First-principles data

PBE predicts that InGaNAs (space group R3m) has a wavenumber of the lowest-lying optical phonon at the Brillouin zone centre (negative if imaginary) of 52.83 cm⁻¹.